InBN2 (P-4m2), +1.5% uniaxial strain along [110] | PBE | mean ε_trans -0.456 %
Cu2TlInSe4 (I-4), +1.2% uniaxial strain along [001] | PBE | mean ε_trans -0.468 %
AgNO3 (R3c), -2% uniaxial strain along [0001] | PBEsol | mean ε_trans 0.622 %
SrCo2P2 (I4/mmm), +1.6% uniaxial strain along [001] | PBEsol (remark: doubtful) | mean ε_trans -0.570 %
HfSnS4 (P-3m1), +0.5% uniaxial strain along [11-20] | PBE+D3(BJ) | mean ε_trans -0.107 %
InGa3TeSe3 (P3m1), +2% uniaxial strain along [11-20] | PBE+D3(BJ) | mean ε_trans -0.493 %
MgZnO2 (P4/mmm), -0.8% uniaxial strain along [110] | PBE | mean ε_trans 0.265 %
MgTa2O6 (P42/mnm), +1.2% uniaxial strain along [001] | PBEsol | mean ε_trans -0.350 %
Cu2ZnSnSe4 (I-42m), -1% uniaxial strain along [001] | PBEsol | mean ε_trans 0.403 %
rutile MgF2 (P42/mnm), +1.6% uniaxial strain along [110] | PBE | mean ε_trans -0.230 %
TiSi3C4 (P-4m2), +2.4% uniaxial strain along [001] | PBEsol | mean ε_trans -0.664 %
Ta3Al3C5 (P63/mmc), +1% uniaxial strain along [1-100] | PBEsol | mean ε_trans -0.275 %
HfCoNiSi2 (I-4m2), +1.5% uniaxial strain along [001] | PBE | mean ε_trans -0.546 %
Al3AsSb2 (P-4m2), +1.5% uniaxial strain along [001] | PBE | mean ε_trans -0.467 %
Ta3Nb3Ge2 (R32), +0.75% uniaxial strain along [0001] | PBEsol | mean ε_trans -0.268 %
IrCu (P-6m2), -1.5% uniaxial strain along [1-100] | PBEsol | mean ε_trans 0.491 %
HfWN2 (P-6m2), -1.2% uniaxial strain along [0001] | PBEsol | mean ε_trans 0.268 %
Ba6ZrSnO2 (P4/mmm), +2% uniaxial strain along [001] | LDA | mean ε_trans -0.459 %
WMoSe2Te2 (P3m1), -0.8% uniaxial strain along [1-100] | rev-vdW-DF2 | mean ε_trans 0.152 %
InGa3Se2S2 (P3m1), +2% uniaxial strain along [11-20] | PBE+D3(BJ) | mean ε_trans -0.483 %
HfZrNi6 (P-6m2), +2% uniaxial strain along [11-20] | PBE (remark: doubtful) | mean ε_trans -0.602 %
delafossite-type CuTaN2, -3% uniaxial strain along [1-100] | r²SCAN | mean ε_trans 0.621 %
ScYO3 (R3c), -0.75% uniaxial strain along [0001] | r²SCAN | mean ε_trans 0.159 %
Ru3Co6Cu5 (P3m1), +0.5% uniaxial strain along [0001] | PBEsol | mean ε_trans -0.115 %
SiO2 (P6522), +1.5% uniaxial strain along [0001] | PBEsol | mean ε_trans -0.511 %
WMoSTe3 (P3m1), +2% uniaxial strain along [11-20] | rev-vdW-DF2 | mean ε_trans -0.402 %
rhombohedral BaTiO3, +3% uniaxial strain along [0001] | PBEsol | mean ε_trans -0.306 %
GeScSbSe4 (I-4m2), +2.4% uniaxial strain along [001] | PBEsol | mean ε_trans -0.148 %
Hf4SnGeSi2O16 (P-4m2), -1.6% uniaxial strain along [001] | PBEsol | mean ε_trans 0.502 %
MgNi4S6 (R-3), -1% uniaxial strain along [0001] | r²SCAN | mean ε_trans 0.329 %
TaWSSe3 (P3m1), -1.5% uniaxial strain along [11-20] | PBE+D3(BJ) | mean ε_trans 0.265 %
wurtzite AlSb, -2.25% uniaxial strain along [0001] | r²SCAN | mean ε_trans 0.437 %